Computed values

## CuAl3As2Te2 in P-4m2
hybrid DFT (HSE06) results
theoretical bandgap energy: 1.6 eV

## AuAs in P-3m1, on the lattice of PtAs
HSE12s results
theoretical bandgap energy: 0.0 eV

## AgSb3 in No. 123, constrained to the AgIn3 lattice
hybrid DFT (HSE06) results
theoretical bandgap energy: 0.0 eV

## Sc2SbBi in P63/mmc, at 1.5 GPa
TM results
theoretical bandgap energy: 0.0 eV

## Cr5Al4Si in No. 123
DFT (PBEsol) results
theoretical bandgap energy: 0.0 eV

## Be2CuInS4 in No. 121, constrained to the Be2CuGaS4 lattice
GW (G₀W₀@PBEsol) results
theoretical bandgap energy: 2.9 eV

## Al3NAs2 in No. 119, at 8 GPa
WC results
theoretical bandgap energy: 0.5 eV

## Al2S2Se in No. 12
HSE06+D3(BJ) results
theoretical bandgap energy: 2.8 eV

## GeBr4 in No. 121, constrained to the SiBr4 lattice
r2SCAN+D3(BJ) results
theoretical bandgap energy: 3.3 eV

## C2H3AuClN in No. 11
DD-r2SCANH results
theoretical bandgap energy: 5.8 eV

## t-ZrO2
DFT (PBEsol) results
theoretical bandgap energy: 4.0 eV
experimental value: band gap 5.8 eV (tetragonal)

## ilmenite-type ZnMnO3
optPBE-vdW results
theoretical bandgap energy: 1.2 eV

## ScAlN2 in No. 156, biaxially strained by +2% in the (11-20) plane, cell otherwise fixed
RS-DDH results
theoretical bandgap energy: 4.3 eV

## Cd3BeSe4 in No. 160
r2SCAN+rVV10 results
theoretical bandgap energy: 1.3 eV

## La4Cu3Ge in No. 25, biaxially strained by +2.4% in the (001) plane, cell otherwise fixed
DFT-LDA results
theoretical bandgap energy: 0.0 eV

## Ba2Sr2In3GaAl4 in No. 107
DFT (PBEsol) results
theoretical bandgap energy: 0.0 eV

## La2ZnSi in No. 225, constrained to the La2AgSi lattice
r2SCAN+D3(BJ) results
theoretical bandgap energy: 0.0 eV

## SrAgO2 in C2/m, +2.4% uniaxial strain along [001], other dimensions held
DFT (PBEsol) results
theoretical bandgap energy: 0.7 eV

## Cs2RbGaF6 in No. 12
hybrid DFT (HSE06) results
theoretical bandgap energy: 8.5 eV

## RuPb2 in No. 140, constrained to the RuSn2 lattice
r2SCAN+SOC results
theoretical bandgap energy: 0.0 eV

## W2OF8 in No. 12
rVV10 results
theoretical bandgap energy: 0.0 eV

## InSi2 in No. 166, constrained to the InGa2 lattice
DFT (r2SCAN) results
theoretical bandgap energy: 0.0 eV

## Mg4CdO5 in No. 87, constrained to the Mg4ZnO5 lattice
mTASK results
theoretical bandgap energy: 4.5 eV

## Mo5RuPtAl in Pmm2
HISS results
theoretical bandgap energy: 0.0 eV